Calculated properties

NbOSe, 2D slab
functional: revPBE
remark: doubtful
work function: 5.3 eV

Cu7InO4 [C2/m]
functional: DFT-LDA
hole mass (harmonic mean over directions): 1.441 m_e

ScBi2Ag3Se6 [P-3m1]
functional: GGA-PBE
energy of formation: -0.5 eV/atom

TaNbMo2 [P2/m], +3.6% uniaxial strain along [100]
functional: PET-MAD-S 1.6 (machine-learned potential)
energy relative to the unstrained cell: 8.150 meV/atom
uniaxial stress, positive in tension: 4.152 GPa

Ho3Fe6Sn5 [Immm]
functional: GGA-PBE
energy of formation: -0.3 eV/atom

MnS2 [Pnnm], +1.5% uniaxial strain along [100], other dimensions held
functional: r²SCAN
largest spin moment on one atom: 1.519 μB
observed: unstrained MnS2 (Pa-3): ordered moment 5 μB (for Mn, 4.2 K)

Sc2AlN3 [P-3m1], +1.2% uniaxial strain along [0001]
functional: GGA-PBE
mean transverse strain: -0.182 %

WEuLuC2 [Pnma]
functional: PBE+U
calculated gap between filled and empty bands at the mesh's k-points, which can be wider than the band gap (0 if under 0.1 eV): 0.00 eV